## In3NAsSb (space group P3m1), neutral N vacancy, 24-atom cell, from the pure elements
DFT-PBE results
formation energy: -0.92 eV

## monoclinic Al2As5Ga4N (space group Pm), Vac_Al^0 (next to 1 N), 24-atom supercell, elemental reference states
DFT-r2SCAN results
formation energy: 3.73 eV

## Ta3NbO10 (space group Pm), neutral O vacancy (site 3 of 10), 28-atom cell, from the pure elements
DFT-r2SCAN results
remark: doubtful: it includes the strain energy of another functional's geometry
formation energy: 6.21 eV

## orthorhombic GeO8Zr3 (space group Cmmm), Vac_Zr^0 (site 1 of 2), 24-atom supercell, elemental reference states
optB88-vdW results
remark: doubtful: it includes the strain energy of another functional's geometry
formation energy: 16.36 eV

## MgPb3Se4 (space group R-3m), neutral Mg vacancy, 32-atom cell, from the pure elements
SevenNet-l3i5 (machine-learned potential) results
formation energy: 2.72 eV

## Al3BN4 (space group P-42m), neutral Al-on-B antisite, under +2.4% of biaxial strain in the (001) plane, 32-atom cell, from the pure elements
PW91 results
remark: doubtful: it includes the strain energy of another functional's geometry
formation energy: -1.78 eV

## GeSb2Te4 (space group R-3m), neutral Ge vacancy, 28-atom cell, from the pure elements
DFT-PBEsol results
remark: doubtful
formation energy: 0.63 eV

## zinc-blende GeSn, F_i^0, Sn-rich environment, 32 atoms per supercell
SCAN results
remark: doubtful: it includes the strain energy of another functional's geometry
formation energy: -2.03 eV

## orthorhombic Co2Si2TiV (space group Pmn21), Ti_V^0, 24-atom supercell, elemental reference states
PW91 results
remark: doubtful: it includes the strain energy of another functional's geometry
formation energy: -0.67 eV

## monoclinic AlLi2O4V (space group P2/m), H_i^0, 32-atom supercell, elemental reference states
DFT-PBE results
formation energy: 1.59 eV

## trigonal AlCu2InO4 (space group P-3m1), Vac_Cu^0, 32-atom supercell, elemental reference states
DFT-r2SCAN results
remark: doubtful: it includes the strain energy of another functional's geometry
formation energy: 1.24 eV

## rhombohedral Co4GeSi3 (space group R3), H_i^0, 32-atom supercell, elemental reference states
PET-OMAD-S (machine-learned potential) results
formation energy: 0.69 eV

## Ga4PAs2Sb (space group Pmm2), neutral As-on-Sb antisite, 32-atom cell, from the pure elements
MACE-MPA-0+D3(BJ) (machine-learned potential) results
formation energy: -0.46 eV

## trigonal AlCu2GaO4 (space group P-3m1), Ga_Al^0, 32-atom supercell, elemental reference states
MACE-MPA-0+D3(BJ) (machine-learned potential) results
formation energy: 3.07 eV

## rhombohedral LiNaNbO6Ta (space group R3), Vac_Na^0, 40-atom supercell, elemental reference states
DFT-PBEsol results
formation energy: 4.50 eV

## monoclinic AgNb3 (space group P2/m), Vac_Nb^0 (site 1 of 2), Nb-rich environment, 32 atoms per supercell
DFT-r2SCAN results
formation energy: 2.22 eV

## cubic Cl6Rb2W (space group Fm-3m), Vac_W^0, 36-atom supercell, elemental reference states
PET-OMAD-S (machine-learned potential) results
formation energy: 2.99 eV

## orthorhombic AgPt2Zn (space group Pmmm), Vac_Pt^0, 32-atom supercell at +1% (100) epitaxial strain ({100} in tetragonal indexing), pure-element chemical potentials
DFT-PBEsol results
formation energy: 1.28 eV

## rhombohedral CoGe2Si2Ti (space group R3m), Ti_i^0, 24-atom supercell, elemental reference states
MS2 results
remark: doubtful: it includes the strain energy of another functional's geometry
formation energy: 0.27 eV

## triclinic GeSi10Sn (space group P1), Li_i^0, 24-atom supercell, elemental reference states
PET-OMat-S (machine-learned potential) results
formation energy: 0.14 eV

## ZrTiInC (space group P-6m2), neutral Ti interstitial, 32-atom cell, from the pure elements
LAK results
remark: doubtful: it includes the strain energy of another functional's geometry
formation energy: 5.53 eV

## hcp silver, Vac_Ag^0, 36-atom supercell, elemental reference states
MACE-MPA-0 (machine-learned potential) results
formation energy: 0.77 eV
experiment: Ag (Fm-3m): vacancy formation energy 1.1 eV (average of experimental values)

## rhombohedral MgO2Zn (space group R-3m), Vac_Zn^0, 32-atom supercell, elemental reference states
vdW-DF-C09 results
remark: doubtful: it includes the strain energy of another functional's geometry
formation energy: 5.61 eV

## tetragonal CuHf2Sb3 (space group P-4m2), Vac_Hf^0, 24-atom supercell, elemental reference states
PET-MAD-S 1.6 (machine-learned potential) results
formation energy: 2.57 eV

## trigonal HfSSe (space group P3m1), S_i^0, 27-atom supercell, elemental reference states
MACE-MPA-0 (machine-learned potential) results
remark: doubtful: it includes the strain energy of another functional's geometry
formation energy: 1.98 eV

## chalcopyrite silver indium selenide (space group I-42d), Ag_Se^0, 32-atom supercell, elemental reference states
DFT-PBEsol results
remark: doubtful
formation energy: 2.37 eV

## Ga2Al2GeO8 (space group C2/m), neutral Ga-on-Al antisite, 26-atom cell, from the pure elements
DFT-r2SCAN results
remark: doubtful: it includes the strain energy of another functional's geometry
formation energy: 3.13 eV

## cubic Al3InP4 (space group P-43m), Vac_P^0, 32-atom supercell, elemental reference states
DFT-PBEsol results
formation energy: 3.65 eV

## CrF3 (space group R-3c), neutral H interstitial, 32-atom cell, Cr-rich
revPBE results
remark: doubtful: it includes the strain energy of another functional's geometry
formation energy: 1.53 eV

## trigonal C6Si5Sn (space group P3m1), Vac_Si^0 (site 2 of 5), 36-atom supercell, elemental reference states
SevenNet-l3i5 (machine-learned potential) results
formation energy: 6.55 eV

## orthorhombic HZO (space group Pmn21), Hf_Zr^0, 24-atom supercell, elemental reference states
DFT-PBEsol results
formation energy: -0.37 eV

## monoclinic GeSi15 (space group Cm), Vac_Si^0 (site 3 of 15), Si-rich environment, 48 atoms per supercell
DFT-PBEsol results
remark: doubtful
formation energy: 3.59 eV